Formula; Space group; Case; Functional; Remark; Result
As3In8PSb4; Pm; neutral vacant antimony site (VSb) (site 4 of 4), calculated in a cell of 32 atoms; hybrid DFT (HSE06); doubtful; "cell spin magnetic moment 0.000 μ_B; largest local spin magnetic moment μ_spin 0.000 μ_B"
MnSb2; Pa-3; (111) surface, 7.5 Å film; hybrid DFT (HSE06); -; "near-Fermi-level density of states (DOS, window half-width ≈ 0.4 eV) 0.379 states/eV per atom; spin polarization near EF -4.08 %; largest local spin magnetic moment μ_spin 4.132 μ_B"
Ir2SbY5; I4/mcm; -; hybrid DFT (HSE06); -; formation enthalpy -0.94 eV per atom
Ag3In4Sn; P3m1; gallium on the indium site (GaIn) (next to 3 Ag and 9 In), site fraction 1/16; hybrid DFT (HSE06); doubtful; near-Fermi-level density of states (DOS, window half-width ≈ 0.4 eV) 0.328 states/eV per atom